Simulation summary

Task: estimate the r²SCAN+D3(BJ) result for AlB5As6 [Amm2].
Answer: calculated energy band gap 0.00 eV

Q: What does RPBE give for Ag5F13Ti2 [C2/m]?
A: The calculated energy band gap is 1.84 eV.

Q: What does HSE06@PBE give for BiLi2NbO6 [R3] (uniaxial [1-100] strain of -2.4%)?
A: The calculated energy band gap is 2.92 eV.

Q: What does LDA give for CaZnO2 [P3m1]?
A: The calculated energy band gap is 1.64 eV.

Q: What does HSE06 give for BaCaZrTiO6 [F-43m] (on the lattice of BaSrZrTiO6)?
A: The calculated energy band gap is 3.87 eV.

Q: What does PBE+D3(BJ) give for NaBiO2 [R-3m] (+4.5% biaxial strain in the (10-10) plane)?
A: The calculated energy band gap is 0.86 eV.

Task: estimate the PBEsol result for Co2RuSi6 [P-3m1] (uniaxial [0001] strain of +3%).
Answer: calculated energy band gap 0.00 eV

Task: estimate the LDA result for Bi6NaY [P4/mmm] (uniaxial [001] strain of +0.75%).
Answer: calculated energy band gap 0.00 eV

Q: What does HSE06@PBE give for S2SnZn [P-6m2]?
A: The calculated energy band gap is 1.34 eV.

Q: What does r²SCAN give for WMo [R3] (-3.6% biaxial strain in the (10-10) plane, other dimensions held)?
A: The calculated energy band gap is 0.00 eV.

Q: What does PBE give for brookite TiO2 [Pbca] (+1.6% biaxial strain in the (010) plane, other dimensions held)?
A: The calculated energy band gap is 2.46 eV.
Experimentally, unstrained TiO2 (brookite, Pbca) has a band gap of 3.2 eV.

Q: What does LDA give for HfO4W [Cmmm]?
A: The calculated energy band gap is 0.00 eV.

Task: estimate the PBEsol result for SnMgSiGeN4 [Cm] (-1% biaxial strain in the (001) plane).
Answer: calculated energy band gap 0.86 eV

Q: What does PBEsol give for Ir3Ru7 [P3m1] (+1.12% shear, axes [11-20] and [1-100])?
A: The calculated energy band gap is 0.00 eV.

Q: What does WC give for antifluorite K2Te (+6.75% shear, axes [001] and [110])?
A: The calculated energy band gap is 2.29 eV.

Q: What does HSE06 give for ordered Mg0.5Zn0.5Se0.5Te0.5 [Pmm2] (+1.5% (001) biaxial strain, out-of-plane dimension fixed)?
A: The calculated energy band gap is 2.17 eV.